At the r2SCAN meta-GGA level, interstitial Be in HfZr4N5 (I4/m) shows a change of the cell's net moment with one Be atom added of 0.00 μB.
At the r2SCAN meta-GGA level, a Be_i center in orthorhombic NiGe2 (nickel digermanide) (Cmce, No. 64) shows a change of the cell's net moment with one Be atom added of 0.00 μB.
According to r2SCAN meta-GGA, interstitial Be in V5C2 (C2/c) has a change of the cell's net moment with one Be atom added of 0.00 μB.
At the r2SCAN meta-GGA level, interstitial Be in HfTaN (P4/nmm) shows a change of the cell's net moment with one Be atom added of 0.00 μB.
At the r2SCAN meta-GGA level, a Be_i center in monoclinic La2NiGa (P2_1/m, No. 11) shows a change of the cell's net moment with one Be atom added of 0.00 μB.